Calculated properties

TiPtSSe3 (P3m1) by r2SCAN+rVV10 → lattice constant a 3.591 Å, lattice constant c 11.42 Å, density 6.668 g/cm³, mean distance to the nearest neighbour 2.496 Å
HfTiSb (I4mm, no. 107) by r2SCAN+SOC → density of states within about 0.2 eV of the Fermi level 0.972 states/eV per atom, mean Fermi velocity 2.219 10⁵ m/s
Mo6IrPt (P4/mmm) by HSEsol → density of states within about 0.2 eV of the Fermi level 0.707 states/eV per atom
AlCoPtTi (F4̄3m, no. 216) by HSE06 (remark: not the ground state) → density of states within about 0.2 eV of the Fermi level 0.074 states/eV per atom, spin polarisation near the Fermi level 98.98 %, shear modulus (Hill average) 97.92 GPa, Young's modulus (Hill average) 249.8 GPa, elastic constant C11 262.4 GPa, elastic constant C12 147.1 GPa
Mg₂PbSiBi₄ (I4̄, no. 82) by r²SCAN → calculated band gap 0.0 eV
ThRb₂Br₂I₄ (C2/m, no. 12) by PBEsol (remark: without LO-TO splitting) → top optical phonon 190 cm-1
Sc2InAlN4 (R-3m) by PBEsol → mean electron mass 0.51 m_e
V₃HfCN₃ (Amm2, no. 38) by SevenNet-l3i5 (machine-learned potential) → volume 10 Å³/atom
Ir₄Zr₃HfCa₂ (C222, no. 21) by r²SCAN → mean distance from Zr to its 4 nearest neighbours 2.691 Å
Nb₄V (R3̄m, no. 166), on the lattice of VMo4 by HSE06 → calculated band gap 0.0 eV
Au₂YSi₂ (I4/mmm, no. 139), +6.75% shear strain between [110] and [001] by GAM → calculated band gap 0.0 eV
NiNb₂Si₂ (P4/mbm, no. 127) by PET-OMat-S (machine-learned potential) → lowest optical phonon at the zone centre (negative if imaginary) 102.3 cm⁻¹